Simulation summary

transition-state theory on rev-vdW-DF2//r²SCAN+rVV10 gives the etch step (*O)2SiF2 + HCl(g) → (*O)SiClF2 + *OH (HCl breaking the Si-O back bond; once the site has reacted with 1 HF) on a-SiO2 surface, OH coverage 4.1 nm⁻² (initial bond lengths at one Si site: Si–F 1.57 and 1.57 Å, Si–O 1.61 and 1.61 Å, cell area 1.45 nm²) (remark: r2SCAN+rVV10 missed its lab check on barriers; one patch of a glass that a learned potential made; one site of one small amorphous model; the surface is metastable, as it has a lower form) a log10 of the rate of crossing the barrier in s⁻¹ (from the gas at 1 Torr, per free site, 25 °C) of -14.4, a log10 of the rate of crossing the barrier in s⁻¹ (from the gas at 1 Torr, per free site, 250 °C) of -7.5, a log10 of the rate of crossing the barrier in s⁻¹ (from the gas at 1 Torr, per free site, 600 °C) of -3.8, a log10 of the rate constant of crossing the barrier in s⁻¹ (from the adsorbed state, 25 °C) of -11.8, a log10 of the rate constant of crossing the barrier in s⁻¹ (from the adsorbed state, 250 °C) of -1.7 and a log10 of the rate constant of crossing the barrier in s⁻¹ (from the adsorbed state, 600 °C) of 3.7.
transition-state theory on rev-vdW-DF2//r²SCAN+rVV10 gives the reaction H2(g) + Br* → H* + HBr(g) (exchange with a surface group; the two bonds swap partners) at a surface Si atom on Br-terminated Si(111) (periodic surface cell, 1.15 nm²) (remark: not checked against measurements; a higher saddle may lie on the way) a log10 of the rate of crossing the barrier in s⁻¹ (from the gas at 1 Torr, per free site, 400 °C) of -12.2, a log10 of the rate of crossing the barrier in s⁻¹ (from the gas at 1 Torr, per free site, 600 °C) of -8.5, a log10 of the rate of crossing the barrier in s⁻¹ (from the gas at 1 Torr, per free site, 800 °C) of -6.1 and a log10 of the rate of crossing the barrier in s⁻¹ (from the gas at 1 Torr, per free site, 1000 °C) of -4.5.